Computed values

Q: What does HSE06 give for Ta2MoRh (P4/mmm)?
A: The formation enthalpy is -0.45 eV/atom.

Task: estimate the PET-MAD-S 1.6 (machine-learned potential) result for Mg3Cu2 (P-3m1).
Answer: formation enthalpy 0.00 eV/atom

Q: What does r2SCAN give for TiPdIrAu (I-4m2)?
A: The formation enthalpy is -0.50 eV/atom.

Q: What does MACE-MPA-0 (machine-learned potential) give for SrYAu2Ga2 (P-3m1)?
A: The formation enthalpy is -0.75 eV/atom.

Task: estimate the optB88-vdW result for ordered Pt4NiZn0.5Hg0.5 (I4/mmm) (remark: doubtful: it includes the strain energy of another functional's geometry).
Answer: formation enthalpy -0.08 eV/atom

Q: What does SCAN+rVV10 give for YNi4Sn (Cmmm)?
A: The formation enthalpy is -0.40 eV/atom.

Task: estimate the RPA@r2SCAN result for LiHfNO (Pmmn) (remark: doubtful: it includes the strain energy of another functional's geometry).
Answer: formation enthalpy -2.32 eV/atom

Task: estimate the r2SCAN result for MgAgAs (P4/nmm).
Answer: formation enthalpy -0.35 eV/atom